Computed values

compound; symmetry; case; theory; remark; largest local magnetic moment (spin contribution) [μB]
monoclinic NbOBrI₂; C2, monoclinic; V_O⁰ defect, calculated in a cell of 30 atoms; HSE06+D3(BJ); doubtful: differences from other cells or methods may come from unequal k-meshes, smearings or other settings; 0.410
hexagonal YPt₂Ni₃; P6/mmm, hexagonal; Dy_Y defect, 1/6 substitution; HSE06; -; 4.747
monoclinic MgCu₂P₂O₈; C2, monoclinic; -; r2SCAN; -; 0.731
rhombohedral CoPtF₆; R3̄, rhombohedral; (101̄0) facet, thickness t = 7.2 Å; r2SCAN; -; 2.946